First-principles data

1. NASICON-type AgZr2(PO4)3, holes in the valence band: r2SCAN with spin–orbit coupling (remark: The holes are so heavy that they may hop rather than move in bands, which the calculation assumes) thermoelectric power (TEP) at 900 K with doping of 1e+18 per cubic centimetre 800 μV/K, thermoelectric power (TEP) at 900 K with doping of 1e+19 per cubic centimetre 601 μV/K, thermoelectric power (TEP) at 900 K with doping of 1e+20 per cubic centimetre 402 μV/K, thermoelectric power (TEP) at 900 K with doping of 1e+21 per cubic centimetre 202 μV/K
2. α-RbN3, conduction electrons: r2SCAN with spin–orbit coupling thermoelectric power (TEP) at 900 K with doping of 1e+18 per cubic centimetre -716 μV/K, thermoelectric power (TEP) at 900 K with doping of 1e+19 per cubic centimetre -518 μV/K, thermoelectric power (TEP) at 900 K with doping of 1e+20 per cubic centimetre -325 μV/K, thermoelectric power (TEP) at 900 K with doping of 1e+21 per cubic centimetre -160 μV/K